Calculated properties

Si(110), with one H on each top Si atom, then modified (H replaced by F: 4.8 per nm²), recoil ejection of SiF from the surface, kick along the outward normal to the group SiF as a whole, which has 3 Si-Si bonds to the surface and whose Si lies 1.29 Å below the highest atom, 1.25 nm² cell at 0 K, one trajectory after a recoil of 9.502 eV by r2SCAN molecular dynamics → vertical displacement of SiF at 8.55 fs 0.52 angstrom, vertical displacement of SiF at 17.49 fs 1.02 angstrom, vertical displacement of SiF at 27.99 fs 1.53 angstrom, vertical displacement of SiF at 41.49 fs 2.05 angstrom, vertical displacement of SiF at 56.49 fs 2.52 angstrom, vertical displacement of SiF at 75.99 fs 3.01 angstrom